At the transition-state theory on ωB97M-V//r²SCAN+rVV10 level, the reaction O-H* + LaCp3 → O-La(C5H5)2* + CpH (LaCp3 = tris(cyclopentadienyl)lanthanum) on amorphous SiO2 with 4.1 OH per nm² (1.45 nm² cell, gas at 10 Pa) (remark: not checked against measurements; one patch of a glass that a learned potential made; the slab has a lower form) shows a Arrhenius activation energy of desorption of the gaseous product (250 °C) of 0.59 eV and a log10 of the rate constant of desorption of the gaseous product in s⁻¹ (250 °C) of 11.0.

According to transition-state theory on HSE06-D3(BJ)//r²SCAN+rVV10, the reaction N-H* + SiCl4 → N-SiCl3* + HCl on a-Si3N4 with an areal density of 4.3 per nm² for NH2 and 4.3 per nm² for NH (1.16 nm² cell, gas at 10 Pa) (remark: not checked against measurements; its edge-sharing tetrahedra may be unusually reactive; one patch of a glass that a learned potential made; the adsorbed by-product has given its proton to another atom; the slab has a lower form) has a Arrhenius activation energy of desorption of the gaseous product (250 °C) of 1.22 eV and a log10 of the rate constant of desorption of the gaseous product in s⁻¹ (250 °C) of 4.5.